[ωB97M-V//ωB97X-D3(BJ)] gaseous ReBr5⁻, anion of: rhenium pentabromide: ground-state spin multiplicity = 4